a free-standing (100) film of 6 cation layers cut from α-PbO2-type (Pbcn) TiO2, indexed on a 4.5 × 5.5 × 4.9 Å cell, with 1 H2O taken up on each face per 27 Å² cell by r²SCAN on r²SCAN+rVV10 geometries (remark: not checked against measurements; these methods wrongly put other TiO2 phases below rutile) -> energy with respect to bulk rutile (P42/mnm) and gas-phase H<sub>2</sub>O at 0 K 145.1 meV per cation, energy of the parent bulk crystal relative to bulk rutile (P42/mnm) -19.5 meV per cation